compound & space group & case & functional & result & observed \\
\hline
IrCu3Al8 & C222 & +3% biaxial strain in the (001) plane & r²SCAN & lattice constant a 5.006 Å; lattice constant b 8.720 Å; lattice constant c 8.349 Å; density 5.455 g/cm³; mean distance to the nearest neighbour 2.555 Å; shortest distance from Ir to its first shell of neighbours 2.503 Å & - \\
Ge1 La2 O7 Si1 & Cm, #8 & - & PBE & lattice constant a 7.381 Å; lattice constant b 9.642 Å; lattice constant c 4.928 Å; density 4.739 g/cm³; mean distance to the nearest neighbour 1.826 Å; β of the conventional cell 101.4 ° & - \\
NbN & Fm-3m & - & PBEsol & lattice constant a 4.378 Å; density 8.462 g/cm³; mean distance to the nearest neighbour 2.189 Å & a = 4.38 Å (B1 (rock-salt)), density 8.47 g/cm³ (δ, cubic, B1 (rock-salt), calculated from X-ray lattice constants) \\
Al1 As3 Ga2 & I-4m2, #119 & - & r²SCAN & lattice constant a 4.012 Å; lattice constant c 16.99 Å; density 4.748 g/cm³; mean distance to the nearest neighbour 2.454 Å & - \\
Ga1 Sm6 V2 & Immm, #71 & - & PBE & lattice constant a 9.877 Å; lattice constant b 9.919 Å; lattice constant c 10.06 Å & - \\
ordered Ga0.5Al0.5N & R-3m, #166 & +1% biaxial strain in the (0001) plane & PBEsol & lattice constant a 2.955 Å; lattice constant c 14.29 Å; density 5.749 g/cm³; mean distance to the nearest neighbour 2.067 Å; shortest distance from N to its first shell of neighbours 2.053 Å; longest distance from N to its first shell of neighbours 2.109 Å & - \\
Hf1 N5 Ti2 Zr2 & R-3m, #166 & +2% uniaxial strain along [0001] & PBEsol & lattice constant a 3.101 Å; lattice constant c 38.96 Å; density 8.086 g/cm³; mean distance to the nearest neighbour 2.189 Å; shortest distance from N to its first shell of neighbours 2.141 Å; longest distance from N to its first shell of neighbours 2.288 Å & - \\
F10 Mn2 Sr1 & Pc, #7 & - & PBE+U & lattice constant a 5.783 Å; lattice constant b 10.69 Å; lattice constant c 7.313 Å; β of the conventional cell 109.0 ° & - \\